Computed values

Crystal  Symmetry  Case  Method  Remark  Result
m-zirconia  -  sulfur-on-oxygen substitution, on the 4e site with 3 Zr + 1 O neighbours at a mean 2.21 Å  DD-RSH-CAM  -  d_NN(S–O) at q = +6 1.49 Å; displacement of S from the lattice site in charge state +6 1.30 Å; d_NN(S–O) at q = +4 1.55 Å; displacement of S from the lattice site in charge state +4 0.98 Å; d_NN(S–O) at q = +2 1.66 Å; displacement of S from the lattice site in charge state +2 1.42 Å
ZrO2, polar orthorhombic Pca21 structure, O sublattice 3.12% vacant with no charge compensation  -  stress-free, Zr32O62 cell  HSE06  not checked against measurements  bulk modulus (Voigt–Reuss–Hill average) 203 GPa; G_H 107 GPa
wurtzite GaN with Mg on 8.33% of the cation sites and Zr on 8.33% of the cation sites  -  (0001) film at +2% biaxial strain, one quasi-random Ga40Mg4Zr4N48 cell, single domain  r2SCAN+rVV10  not checked against measurements  elastic stiffness C11 292 GPa; elastic stiffness C12 111 GPa; elastic stiffness C13 98 GPa; elastic stiffness C33 285 GPa; elastic stiffness C44 90 GPa
clean W(110)  -  HfCl4 adsorbed on a full inhibitor layer of CF3COOH (bound by CF3COOH → C2OF3* + O* + ½ H2; 3.4 per nm²), 1.48 nm² cell  rev-vdW-DF2//r2SCAN+rVV10  not checked against measurements  E_ads of the molecule (negative = bound) -0.92 eV
bulk CaF2  Fm-3m  etch reaction CaF2(s) + HCl(g) → CaFCl(g) + HF(g)  rev-vdW-DF2//r2SCAN+rVV10  only r2SCAN+rVV10 has a lab check's verdict  ΔE_overall per atom removed 3.96 eV
tungsten carbide  P-6m2  free-standing (11-20) slab, 0.73 nm thick,, 5 atomic layers  r2SCAN  not checked against measurements; magnetic here, unlike the bulk, perhaps spuriously  per-atom excess energy E_exc vs. bulk (0 K) 0.715 eV/atom; excess energy per unit nominal surface area at 0 K 3.99 J/m^2
alpha-quartz silica  -  pair made of a tin-on-silicon substitution and a fluorine-on-oxygen substitution, charge 0, spin 1/2, about C1 symmetry, nucleus: F with 1 Si at 1.58 Å, part of the defect, 2.9 Å from the atom with the most spin  DD-PBE0 on HSE06 geometries  -  ¹⁹F isotropic hfc constant 2.75 MHz; ¹⁹F dipolar hyperfine coupling T (A∥ = A_iso + 2T) 1.05 MHz; ∫(ρ↑ − ρ↓) dV over the atom's Voronoi cell 0.000 electrons
single CuInP2S6-type layer of CuInP2S6  -  at +4% biaxial strain, relaxed from a polar start, dipole pointing up  PBEsol with spin-orbit coupling  not checked against measurements  valence band maximum at the K point with respect to the top-surface vacuum level -5.938 eV; E_CBM(Γ) − E_vac (top side) -4.644 eV
cubic boron nitride  -  pair made of a boron-site vacancy and an oxygen-on-nitrogen substitution, charge -2, atom: N with 3 B at 1.46 to 1.47 Å, 1.7 Å from the defect  r2SCAN ΔSCF  such values missed their lab check  ΔBE(N 1s) vs. defect-free bulk -3.63 eV; N 1s BE shift due to initial-state effects, relative to the perfect lattice -3.85 eV; core-hole screening component of the nitrogen 1s XPS chemical shift vs. the defect-free crystal 0.22 eV
AgBiO3  R-3  r2SCAN structure  LAK + Boltzmann transport with a constant mean free path  the same calculation in r2SCAN missed its lab check; its Fermi surface is small, so slight doping could change this greatly  apparent carrier density 1/(e·abs(⟨R_H⟩)) at 295 K 0.0885 ×10²² cm⁻³; ratio of Hall mobility to mean free path (in nm) at 295 K 3.07 cm²/(V s)
A-lanthanum oxide  -  pair made of a hydrogen interstitial defect and an aluminum-on-lanthanum substitution, in its lowest form at each charge  HSE06  not checked against measurements  formation energy change ΔE_form at the VBM for defect charge +1 and a -1.5% hydrostatic change in cell volume -12 meV; formation energy change ΔE_form at the VBM for defect charge +1 and a +1.5% hydrostatic change in cell volume -4 meV; change in defect formation energy at -2% biaxial strain in the (001) plane for charge state +1, with the Fermi level at the VBM -439 meV; change in defect formation energy at +2% biaxial strain in the (001) plane for charge state +1, with the Fermi level at the VBM 361 meV; change in defect formation energy at -1% strain under uniaxial stress along [100] for charge state +1, most favorable orientation, Fermi level at the VBM -23 meV; change in defect formation energy at +1% strain under uniaxial stress along [100] for charge state +1, most favorable orientation, Fermi level at the VBM 8 meV
KNbO3 perovskite  -  (001) film at +3% biaxial strain, space group Amm2, pseudocubic axes a ≤ b  LDA  not checked against measurements  average Nb polar off-centering along a 0.166 Å; avg. Nb polar shift ∥ b 0.166 Å; polar displacement parallel to c averaged over niobium sites 0.000 Å
gas-phase dissociative electron attachment e⁻ + Ni(acac) → Ni + acac⁻  -  acac: acetylacetonato  r2SCAN-D4//ωB97X-D3(BJ)  not checked against measurements; an electronic state is unsure  thermochemical threshold at 0 K 1.41 eV
amorphous Ga-Zn mixed oxide with a molar Ga-to-Zn ratio of 1:5  -  O atom (bonded to 4 Zn; 2.34 Å from the defect) at an O vacancy (charge 0; the missing O was bonded to 4 Zn; nearest metals Zn at 1.5 Å, Zn at 1.6 Å, Zn at 2.3 Å, Zn at 2.4 Å and Zn at 3.6 Å)  HSE06 on r2SCAN geometries  such values missed their lab check; a learned potential made the glass  ¹⁷O quadrupole coupling constant (C_Q) -2.23 MHz
Si–O bond cleavage in Si(OSiH3)3-OH (a cluster model of SiO2) by H2O2 in aqueous solution with the reagent's O–O bond left intact  -  3 further explicit waters, etchant at 1 mol/L, associative path  r2SCAN-D4/SMD//B3LYP-D4  this method missed its lab check  G(reactant complex) − G(separated reactants) at 25 °C 17.6 kJ mol⁻¹; ΔG(separated reactants → TS1) for Si-O formation with 3 H transfers at 25 °C 69.2 kJ mol⁻¹; G_rel of the intermediate (adduct, 25 °C, separated reactants as reference) 61.6 kJ mol⁻¹; Gibbs free energy change ΔG on going from the separated reactants to the second TS (Si–O scission) at 25 °C 74.5 kJ mol⁻¹; ΔG of the product complex vs. separated reactants (25 °C) 35.0 kJ mol⁻¹
beta-Ga2O3  C2/m  interstitial O, charge 0, at a 3-fold site of O, C1 symmetry, atom: the defect's O, with 1 O and 1 Ga as neighbours  r2SCAN  -  highest local vibrational mode (LVM) frequency with only this atom allowed to move 767 cm-1; second-highest vibrational wavenumber from the single-atom partial Hessian (all other atoms frozen) 462 cm-1; lowest principal Einstein frequency of the atom with the rest of the lattice held fixed 213 cm-1